Calculated properties

Co3PtSe4S4 in C2/m | PET-OMat-S (machine-learned potential) (remark: doubtful: it includes the strain energy of another functional's geometry) | formation energy from the elements -0.30 eV atom⁻¹
ScTlSe2 in R-3m | PET-OMat-S (machine-learned potential) | formation energy from the elements -1.26 eV atom⁻¹
V2ZrPd4Ge2Si2 in Immm | DFT-r2SCAN (remark: doubtful) | formation energy from the elements -0.59 eV atom⁻¹
UAs2O6 in P-3m1 | DFT-r2SCAN | formation energy from the elements -1.77 eV atom⁻¹
NbW3S5Te3 in P3m1 | rev-vdW-DF2 | formation energy from the elements -0.63 eV atom⁻¹
TiNbSe in P4/nmm | r2SCAN+D3(BJ) | formation energy from the elements -0.87 eV atom⁻¹
HfPd2Al in P6_3/mmc | r2SCAN+rVV10 (remark: doubtful: it includes the strain energy of another functional's geometry) | formation energy from the elements -0.85 eV atom⁻¹
Sn5Ge10Si in P3m1 | DFT-HSE06 (remark: doubtful: it includes the strain energy of another functional's geometry) | formation energy from the elements 0.09 eV atom⁻¹
Ag2MgSnSTe3 in Cc | PET-OMAD-S (machine-learned potential) | formation energy from the elements -0.31 eV atom⁻¹
WTa3Te8 in P-6m2 | r2SCAN+rVV10 | formation energy from the elements -0.30 eV atom⁻¹
ZrMnTe4 in P-3m1 | rev-vdW-DF2 | formation energy from the elements -0.54 eV atom⁻¹
Sr2YRuO6 (strontium yttrium ruthenate) in C2/m | SevenNet-0 (machine-learned potential) | formation energy from the elements -2.46 eV atom⁻¹
NiZrO3 in R-3 | vdW-DF-cx (remark: doubtful: it includes the strain energy of another functional's geometry) | formation energy from the elements -2.36 eV atom⁻¹
PbHgZn2Te2Se2 in P1 | DFT-HSE06 | formation energy from the elements -0.49 eV atom⁻¹
PbGe2Se2Te in P3m1 | DFT (LDA) | formation energy from the elements -0.29 eV atom⁻¹
VNbO4 in I-4m2 | DFT-r2SCAN | formation energy from the elements -2.81 eV atom⁻¹
NaAlSiTe4 in I-4 | SevenNet-l3i5 (machine-learned potential) | formation energy from the elements -0.42 eV atom⁻¹
Ca4AuO5 in I4/m | r2SCAN+D3(BJ) (remark: doubtful: it includes the strain energy of another functional's geometry) | formation energy from the elements -2.59 eV atom⁻¹
Ni5Ge2Si3 in P2/m | WC (remark: doubtful: it includes the strain energy of another functional's geometry) | formation energy from the elements -0.27 eV atom⁻¹
BaTi2PbO6 in P4/mmm | rMS-RPBEl (remark: doubtful: it includes the strain energy of another functional's geometry) | formation energy from the elements -2.56 eV atom⁻¹
TiCo2IrSi5 in P3m1 | DFT-PBEsol | formation energy from the elements -0.60 eV atom⁻¹
Ca2Ag2ZnNi7 in Pm | MACE-MPA-0 (machine-learned potential) | formation energy from the elements -0.12 eV atom⁻¹
AgAlGeS4 in I-4 | DFT (LDA) | formation energy from the elements -0.65 eV atom⁻¹
Hg3Zn5S6Se2 in P3m1 | optPBE-vdW | formation energy from the elements -0.56 eV atom⁻¹
Nb6AlSb in Pm-3 | DFT-HSE06 (remark: doubtful: it includes the strain energy of another functional's geometry) | formation energy from the elements -0.32 eV atom⁻¹
Sn4STe3 in R3m | MACE-MPA-0 (machine-learned potential) | formation energy from the elements -0.33 eV atom⁻¹
NbMn8Co3 in P3m1 | N12 | formation energy from the elements 0.02 eV atom⁻¹
C10H4F2O2Te in Pnma | PBEsol+D3(BJ) (remark: doubtful: it includes the strain energy of another functional's geometry) | formation energy from the elements -0.19 eV atom⁻¹
Ti4InSiN2 in P-6m2 | DFT-PBEsol | formation energy from the elements -1.31 eV atom⁻¹
V7Ir in Im-3m | DFT (LDA) | formation energy from the elements -0.28 eV atom⁻¹
CsLiO8BrCl in R3m | MACE-MPA-0+D3(BJ) (machine-learned potential) | formation energy from the elements -0.73 eV atom⁻¹
Hg5S2Te3 in I-4m2 | DFT-r2SCAN | formation energy from the elements -0.16 eV atom⁻¹